Calculated properties

| Compound | Case | Theory | Remark | Result |
|---|---|---|---|---|
| H-terminated 4H-SiC(000-1) (one H per surface C atom) | etch step H2O2(g) → H2O (near the surface, with no covalent bond to it) + O (on the site's neighbour Si and a further C), with the surface's Si-C parted (the first reaction of H2O2 near the C-Si back bond of (*Si)3CH), 0.98 nm² cell | HSE06-D3(BJ)//r2SCAN+rVV10 | not checked against measurements; on the hexagonally stacked one of this polytype's two terraces | energy of adsorption before reaction (negative = favourable) -0.23 eV; E(product) − E(separated reactants) -2.21 eV |
| Si–Si bond rupture on H₂O attack in aqueous medium (silicon represented by the cluster Si(SiH3)(OH)2–SiH3) | 6 further explicit waters, in pure water, associative path | r2SCAN-D4/SMD//B3LYP-D4 | this method missed its lab check | ΔG‡(25 °C, largest rise from reactants or any earlier minimum) 71.9 kJ/mol; per-bond log10 TST rate (rate in s⁻¹) in water alone at T = 25 °C 0.2 |